Task: estimate the rev-vdW-DF2 result for CH2CH2OH on Ir(111) at an initial Cp coverage of 1.9 nm⁻² (1.61 nm² cell) (remark: the layer has a lower arrangement that the search missed).
Answer: shortest C–Ir bond length between adsorbate and surface 2.12 Å, shortest O–Ir bond length between adsorbate and surface 2.30 Å, maximum C–H bond distance in the adsorbate 1.11 Å, r(C–C) within the adsorbate 1.51 Å, C–O bond length in the adsorbate 1.46 Å and O–H bond length in the adsorbate 0.98 Å